One He atom in non-crystalline HfO₂ (at one cell's bottleneck, in a ring of 5 Hf and 5 O atoms, centred 0.93 Å from the nearest atom of the undisturbed glass, closest contact He to Hf 1.95 Å, at the transition state) was studied in r²SCAN+rVV10 (remark: a learned potential made the glass; bonds of the glass change), where its harmonic wavenumber of the guest with the glass held still (highest mode) equals 970 cm-1 and its harmonic wavenumber of the guest with the glass held still (2nd highest mode) equals 240 cm-1.
Within DFT-r2SCAN, a Ga atom (neighbours O at 1.85, 1.88, 2.02 and 2.09 Å; H at 1.68 Å; nearest metal Zn at 3.13 Å; 1.68 Å from the defect) at an O vacancy holding one H (charge -1; as H on metal; the missing O was bonded to 1 In, 1 Ga and 1 Zn; nearest metals Zn at 1.5 Å, Ga at 1.9 Å, In at 2.2 Å, Zn at 2.7 Å and In at 3.1 Å) in reduced-density amorphous InGaZnO₄ (ρ = 5.24 g cm⁻³) (remark: such values missed their lab check; a learned potential made the glass; metals trap two of the electrons, and in HSE06 such forms are almost never as stable as charge +1; the sign means little, as η is near 1) is found to have a quadrupole coupling C_Q of ⁷¹Ga of -12.3 MHz and a field-gradient asymmetry η of 0.89.
Within transition-state theory on ωB97M-V//r²SCAN+rVV10, the reaction OH* + EtSH → SEt* + H2O (surface group's replacement) on α-cristobalite SiO2(101) with 4.9 single silanols per nm² (1.63 nm² cell) (remark: not checked against measurements) is found to have a log10 of the rate constant of crossing the barrier in s⁻¹ (from the adsorbed state, 300 °C) of -2.6 and a log10 of the rate constant of crossing the barrier in s⁻¹ (from the adsorbed state, 400 °C) of -0.4.
Within r²SCAN ΔSCF on r²SCAN+rVV10 geometries, a C atom (in C6H15O3Si; bonded to 2 H, O and C; one of 3 alike) of reacted Si(OEt)4 (split into C6H15O3Si (on Mo and O) and C2H5O (on Mo)) on 0.5 ML O(3-fold hollow)/Mo(110)-(2×1) (coverage 0.89 per nm²) (remark: its lab check passed, but had no case like this; other products may be lower; the hole is probably overscreened in this small cell) is found to have a core-level C 1s binding energy (from the Fermi level, calibrated to one measured line) of 286.73 eV.
*CHNH → *HCN + *H over Ru(101̄1) was studied in optB88-vdW//rev-vdW-DF2 (remark: not checked against measurements), where its reaction energy (each species adsorbed separately) equals 0.04 eV.
Nb on Si's site in diamond cubic Si in Fd-3m was studied in DFT-HSE06, where its highest stable charge equals 1 e and its lowest stable charge equals -1 e.
gaseous FeBr(CO)4⁺ (singlet, cation of: bromotetracarbonyliron) was studied in ωB97X-D3(BJ) (remark: a ground state's spin is unsure), where its Hirshfeld charge on the Fe atom equals 0.15 e, its Hirshfeld charge on the Br atom equals -0.01 e, its least positive Hirshfeld charge on one carbonyl ligand equals 0.21 e and its most positive Hirshfeld charge on one carbonyl ligand equals 0.22 e.
The band of the bend of OH bonded to three La (the highest in wavenumber of 6 such; one mode per cell) on hydroxylated hexagonal La₂O₃(0001) at a coverage of 10.0 OH per nm² (1.2 nm² cell) was studied in rev-vdW-DF2 (remark: not checked against measurements; one of several forms of this termination), where its infrared intensity (per cell, field normal to the surface) equals 0.1 km/mol.
Within r²SCAN+rVV10//rev-vdW-DF2, CHC(CH)OH(ads) on Ni(111) (remark: the same calculation in rev-vdW-DF2 missed its lab check) is found to have a formation energy (against CH4(g), H2O(g) and H2(g)) of 3.80 eV.
electron-impact ion-pair formation from gas-phase WCl₃(OH) yielding WCl₃⁺ and OH⁻ was studied in PBE0-D3(BJ)//ωB97X-D3(BJ) (remark: not checked against measurements; a ground state's spin is unsure), where its thermochemical threshold energy at 0 K equals 10.73 eV.